Calculated properties

r2SCAN+rVV10 gives CF on am-Al₂O₃ with a surface OH concentration of 7.2×10¹⁴ cm⁻² (adsorbed as the whole molecule, 0.90 per square nanometre) (remark: one small patch, and a learned potential made the glass; the surface is metastable, as it has a lower form; at best metastable, as a reacted form is lower in r2SCAN+rVV10; a bond of the surface opens) an energy cost of deforming the surface to its adsorbed geometry of 3.64 eV, an E_def(adsorbate) of 0.20 eV, an interaction energy of the deformed adsorbate and surface of -5.53 eV, a nonlocal correlation contribution to the adsorption energy (dispersion) of -0.14 eV, a change in zero-point vibrational energy on adsorption of 0.11 eV and a highest harmonic vibrational frequency of the adsorbate of 1347 cm⁻¹.